First-principles data

formula	system	method	remark	result
amorphous WO3 with 4.1 × 10¹⁴ OH/cm² (model of W native oxide)	reaction Mo(NMe2)4 → Mo(NMe2)3* + NMe2* (Mo(NMe2)4 = tetrakis(dimethylamido)molybdenum), cell footprint 1.46 nm²	r2SCAN+rVV10	this method missed its lab check on barriers; from a constrained structure, not a true saddle; its electronic state is in doubt; one patch of a glass that a learned potential made	activation barrier (from the adsorbed state) 0.54 eV; transition-state energy (relative to the separated reactants) -1.52 eV
AlN(0001), with NH2 on three in four of the top Al atoms and NH3 on the rest, carrying the product of N-H* + MoO2(acac)2 → N-MoO(OH)(acac)2*	reaction MoO(OH)(acac)2* + H2 → MoHO(OH)(acac)* + Hacac, cell footprint 1.00 nm²	rev-vdW-DF2//r2SCAN+rVV10	not checked against measurements; an unconfirmed saddle; the adsorbed and transition states count from slightly different forms of the surface; the polar slab has an unscreened field; the precursor's own reaction is doubtful; the saddle covers only part of the step	activation barrier (from the adsorbed state) 0.94 eV
Si(100)-(2×1), with one H on each dimer atom, carrying the product of Ru(dmbd)(CO)3 → Ru(dmbd)(CO)2* + CO	reaction Ru(dmbd)(CO)2* + H2 → RuH(CO)2(dmbd·H)* (and then RuC8H12O2 leaves to the gas), cell footprint 1.18 nm²	optB88-vdW//r2SCAN+rVV10	not checked against measurements; an approximate top, which may be no true saddle	activation barrier (from the adsorbed state) 1.14 eV; transition-state energy (relative to the separated reactants) 1.04 eV
clean C54-TiSi2(001)	reaction C5H4N* + H2O → pyridine + OH* at a full inhibitor layer of pyridine (bound by pyridine → C5H4N* + H*; 3.8 per nm²), cell footprint 1.57 nm²	r2SCAN+rVV10	this method missed its lab check on layers' densities and losses; the slab has a lower form	activation barrier (from the adsorbed state) 0.83 eV; transition-state energy (relative to the separated reactants) 0.39 eV
Si0.5Ge0.5(100) with Si–Ge dimers each carrying OH on the Si and H on the Ge, the OH alternating sides along the row	reaction Ge-H* + MoOCl4 → Ge-MoOCl3* + HCl, cell footprint 1.22 nm²	r2SCAN+rVV10	this method missed its lab check on barriers; an electron probably moves on adsorption; one random arrangement of the alloy	activation barrier (from the adsorbed state) 1.01 eV
bare Cu(110)	reaction C5H14NSi* → CH2* + C4H12NSi* at a full inhibitor layer of (dimethylamino)trimethylsilane (bound by SiMe3(NMe2) → SiC5H14N* + ½ H2; 1.9 per nm²), 1.08 nm² cell	r2SCAN+rVV10	this method missed its lab check on layers' densities and losses; the saddle may be that of another motion	activation barrier 1.41 eV
amorphous SiO2 with 4.1 OH/nm²	reaction C2H6ClSi* + H2 → C2H7ClSi + H* at a full inhibitor layer of dichlorodimethylsilane (bound by SiMe2Cl2 + H* → SiC2H6Cl* + HCl; 2.8 per nm²), cell footprint 1.45 nm²	rev-vdW-DF2//r2SCAN+rVV10	r2SCAN+rVV10 missed its lab check on layers' densities and losses; one patch of a glass that a learned potential made; the slab has a lower form	activation barrier (from the adsorbed state) 2.49 eV; transition-state energy (relative to the separated reactants) 2.42 eV; reaction energy (from the separated reactants to the adsorbed products) 0.92 eV; reaction energy (from the separated reactants to the separated products) 1.26 eV; desorption energy of the gaseous product 0.34 eV
hydroxylated (-111) surface of monoclinic HfO2 with terminal and bridging OH coverages of 2.3 and 2.3 nm⁻², respectively	reaction Ru(tmm)(CO)3 → Ru(tmm)(CO)2* + CO (Ru(tmm)(CO)3 = tricarbonyl(trimethylenemethane)ruthenium), cell footprint 1.31 nm²	ωB97M-V//r2SCAN+rVV10	r2SCAN+rVV10 missed its lab check on barriers	activation barrier (from the adsorbed state) 1.51 eV; transition-state energy (relative to the separated reactants) 0.57 eV